DFT results

formula; case; functional; remark; result
boron at the Σ5 (001) twist grain boundary in face-centered cubic copper; one solute per 0.64 nm² of boundary area; r²SCAN; only its sign was checked against measurements; "Rice-Wang change in work of separation per solute atom, solute at its most stable site on either fracture surface (negative if embrittling) 0.65 eV; segregation-induced change in ideal work of fracture per unit area, solute at its most stable site on either fracture surface 0.16 J m-2"
B at the Σ13 (431)[-111] symmetric tilt grain boundary in bcc W; one solute per 1.02 nm² of boundary area; GGA-PBEsol; only its sign in r2SCAN was checked against measurements; Rice-Wang change in work of separation per solute atom, solute at its most stable site on either fracture surface (negative if embrittling) 0.62 eV
Mn substituting for Ni at the Σ5 (210)[001] symmetric tilt grain boundary in fluorite NiSi2; one solute atom per 1.30 nm²; RPBE; "not checked against measurements; the cut leaves faces that lie above the crystal's plain ones"; Rice-Wang change in work of separation per solute atom, solute at its most stable site on either fracture surface (negative if embrittling) 0.75 eV
Ru at the Ir/α-Al2O3 coincidence phase boundary, (111) plane of Ir against the Al-terminated (0001) plane of α-Al2O3; 1 solute per 0.77 nm², 3:1 surface unit cell match, twist angle 30°, Al2O3 strain -1.1% and -1.1%; r²SCAN; "this method missed its lab check; an idealized interface, with no sites tried inside the Al2O3; the cell's two interfaces act on each other across the thin layer"; "Rice-Wang embrittlement energy per solute atom, signed negative for embrittlers and positive for cohesion enhancers, solute ending up on the Ir fracture surface 0.02 eV; Δ(2γ_int), solute on the Ir fracture surface 0.00 J m-2"
Pd segregated at the Σ5 (310)[001] symmetric tilt grain boundary in bcc Mo; one solute per 0.78 nm² of boundary area; RPBE; only its sign in r2SCAN was checked against measurements; Rice-Wang change in work of separation per solute atom, solute at its most stable site on either fracture surface (negative if embrittling) -1.15 eV
interstitial O at the Σ5 (310)[001] symmetric tilt grain boundary in fluorite CoSi2; one solute atom per 0.89 nm²; RPBE; "not checked against measurements; on the faces it's nearly two separate defects; the fracture surfaces are metastable; the host has moments that may be an artifact"; Rice-Wang change in work of separation per solute atom, solute at its most stable site on either fracture surface (negative if embrittling) -1.94 eV
Si-site S at the coincidence heterointerface of NiSi2(111) (Si termination) with TaN(0001) (WC prototype, Ta termination); 1 solute per 0.88 nm², 7:12 surface unit cell match, twist angle 10.9°, TaN strain -1% and -1%; GGA-PBEsol; "the same calculation in r2SCAN missed its lab check; an idealized interface, with no sites tried inside the TaN; the conductor would break within itself first"; Rice-Wang ΔW_sep per solute, solute retained on the cleaved NiSi2 surface (< 0 embrittling) -0.06 eV
Zr at the coincidence boundary between Mo (110) and TiN (001); 1 solute per 0.84 nm², 12:10 surface unit cell match, twist angle 26.2°, TiN strain -1.9% and -4.1%; r²SCAN; "this method missed its lab check; an idealized interface, with no sites tried inside the TiN; the fracture surfaces are metastable"; "Rice-Wang ΔW_sep per solute, solute retained on the cleaved TiN surface (< 0 embrittling) 3.85 eV; solute-induced change in the work of separation per unit area, with the solute left on the TiN fracture surface 0.73 J m-2"
Al-site Ge at the [1-10] symmetric tilt Σ3 (111) grain boundary in CsCl-type NiAl; one solute per 0.57 nm² of boundary area; GGA-PBEsol; "not checked against measurements; the fracture surfaces are metastable"; Rice-Wang change in work of separation per solute atom, solute at its most stable site on either fracture surface (negative if embrittling) -0.83 eV
Ge occupying Al sites at the (211) twin boundary of θ-CuAl2; one solute per 0.74 nm² of boundary area; GGA-PBEsol; not checked against measurements; Rice-Wang change in work of separation per solute atom, solute at its most stable site on either fracture surface (negative if embrittling) -0.34 eV
Co at the coherent interface of Ir(111) with Ru(0001); one solute atom per 0.77 nm², matched at 1:1 surface cells, rotated by 0°, Ru strained by 0.5% and 0.5%; RPBE; "the same calculation in r2SCAN missed its lab check; an idealized interface, with no sites tried inside the Ru; the conductor would break within itself first"; Rice-Wang embrittlement energy per solute atom, signed negative for embrittlers and positive for cohesion enhancers, solute ending up on the Ru fracture surface 0.75 eV
Zr at the (11-21)[1-100] symmetric tilt grain boundary in hcp Ru; one solute atom per 0.84 nm²; GGA-PBEsol; only its sign in r2SCAN was checked against measurements; change in ideal work of separation per segregant atom, Rice-Wang thermodynamic model, segregant remaining at its as-fractured site (negative if embrittling) -1.06 eV
O segregant at the Σ3 (112)[1-10] STGB in bcc Ta; one solute per 0.80 nm² of boundary area; RPBE; only its sign in r2SCAN was checked against measurements; change in ideal work of separation per segregant atom, Rice-Wang thermodynamic model, segregant remaining at its as-fractured site (negative if embrittling) -1.18 eV
Al atom replacing Mo at the coincident-lattice interface between tetragonal MoSi2(110) and the (0001) face of Ru; interfacial solute density of one atom per 1.24 nm², 7:19 surface cells in coincidence at 4.2°, ruthenium layer strained by 1.6% and 1.3%; r²SCAN; "this method missed its lab check; an idealized interface, with no sites tried inside the Ru; a lower structure may exist; a lower, rearranged form isn't counted; the conductor would break within itself first"; "Rice-Wang ΔW_sep per solute, solute retained on the cleaved MoSi2 surface (< 0 embrittling) -0.85 eV; solute-induced change in the work of separation per unit area, with the solute left on the MoSi2 fracture surface -0.11 J m-2"
interstitial H at the Σ5 (310)[001] symmetric tilt grain boundary in rock-salt TiN; one solute per 0.57 nm² of boundary area; RPBE; not checked against measurements; Rice-Wang change in work of separation per solute atom, solute at its most stable site on either fracture surface (negative if embrittling) -0.59 eV
Ar at the coincidence interface of Cu(111) with β-Si3N4(0001); one solute atom per 0.50 nm², matched at 9:1 surface cells, rotated by 0°, Si3N4 strained by -0.3% and -0.3%; GGA-PBEsol; "the same calculation in r2SCAN missed its lab check; an idealized interface, with no sites tried inside the Si3N4; the conductor would break within itself first; the fracture surfaces are metastable"; Rice-Wang embrittlement energy per solute atom, signed negative for embrittlers and positive for cohesion enhancers, solute ending up on the Cu fracture surface -3.69 eV